DFT results

According to PBE0-D3(BJ)//ωB97X-D3(BJ), gaseous B(O)H (name: hydridooxoboron) (remark: not checked against measurements) has a vertical ionization potential of 13.47 eV and an adiabatic ionisation potential (AIP) of 13.08 eV.
At the B2GP-PLYP-D3(BJ)//ωB97X-D3(BJ) level, gaseous Pd(allyl)H (name: (allyl)hydridopalladium) (remark: not checked against measurements) shows a vertical ionization potential of 8.44 eV, an adiabatic ionization potential with rearrangement of the cation of 6.95 eV, a vertical electron affinity EA_v of 0.51 eV, an adiabatic electron affinity (AEA) of 0.77 eV and an anion vertical electron detachment energy (VEDE) of 1.15 eV.
At the PBE0-D3(BJ)//ωB97X-D3(BJ) level, gaseous CoH(CO)2 (name: dicarbonylhydridocobalt) (remark: not checked against measurements) shows a vertical ionization potential of 8.60 eV, an adiabatic ionisation potential (AIP) of 7.61 eV and a vertical electron affinity EA_v of 0.92 eV.
At the PBE0-D3(BJ)//ωB97X-D3(BJ) level, gaseous ZrCl3(OSiMe3) (name: trichloro(trimethylsiloxo)zirconium) (remark: not checked against measurements) shows a vertical ionization potential of 10.27 eV, an adiabatic ionisation potential (AIP) of 9.45 eV, a vertical electron affinity EA_v of 0.31 eV, an adiabatic electron affinity (AEA) of 1.04 eV and an anion vertical electron detachment energy (VEDE) of 1.99 eV.
At the PBE0-D3(BJ)//ωB97X-D3(BJ) level, gaseous TaI4 (name: tantalum tetraiodide) (remark: not checked against measurements) shows a vertical ionization potential of 6.67 eV, an adiabatic ionisation potential (AIP) of 6.64 eV and an adiabatic electron affinity (AEA) of 2.40 eV.
At the PBE0-D3(BJ)//ωB97X-D3(BJ) level, gaseous Si(OH)2 (name: dihydroxosilicon) (remark: not checked against measurements) shows a vertical ionization potential of 9.58 eV and an adiabatic ionisation potential (AIP) of 8.94 eV.
According to B2GP-PLYP-D3(BJ)//ωB97X-D3(BJ), gaseous BaH2 (name: barium dihydride) (remark: not checked against measurements) has a vertical ionization potential of 7.26 eV, an adiabatic ionization potential with rearrangement of the cation of 4.95 eV, a vertical electron affinity EA_v of 0.52 eV, an adiabatic electron affinity (AEA) of 0.59 eV and an anion vertical electron detachment energy (VEDE) of 0.62 eV.
According to PBE0-D3(BJ)//ωB97X-D3(BJ), gaseous WCl5(OiPr) (name: pentachloro(isopropoxo)tungsten) (remark: not checked against measurements) has a vertical ionization potential of 10.19 eV, a vertical electron affinity EA_v of 3.35 eV, an adiabatic electron affinity (AEA) of 3.59 eV and an anion vertical electron detachment energy (VEDE) of 3.77 eV.
At the r2SCAN-D4//ωB97X-D3(BJ) level, gaseous InMeCl (name: chloro(methyl)indium) (remark: not checked against measurements) shows a vertical ionization potential of 8.01 eV, an adiabatic ionisation potential (AIP) of 7.04 eV, a vertical electron affinity EA_v of 1.54 eV, an adiabatic electron affinity (AEA) of 1.99 eV and an anion vertical electron detachment energy (VEDE) of 2.21 eV.
At the r2SCAN-D4//ωB97X-D3(BJ) level, gaseous Sn(OAc)2 (name: bis(acetato)tin) (remark: not checked against measurements) shows a vertical ionization potential of 8.86 eV, an adiabatic ionisation potential (AIP) of 8.52 eV, an adiabatic EA with rearrangement of the anion of 0.74 eV and an anion vertical detachment energy (after anion rearrangement) of 1.86 eV.
At the ωB97M-V//ωB97X-D3(BJ) level, gaseous CF2I2 (name: difluorodiiodomethane) shows a vertical ionization potential of 9.70 eV.
According to PBE0-D3(BJ)//ωB97X-D3(BJ), gaseous Ta(NEt2) (name: (diethylamido)tantalum) (remark: not checked against measurements; not a one-electron transition, so may not be a spectrum's first strong band) has a vertical ionization potential of 6.30 eV.